Within rev-vdW-DF2, CH3NC(CH3)N* on Al-terminated NiAl(100) is found to have a shortest interfacial N–Al bond, adsorbate N to surface Al of 1.92 Å, a r_max(C–N), adsorbate-internal bonds of 1.47 Å and a C-C bond length of the adsorbed species of 1.51 Å.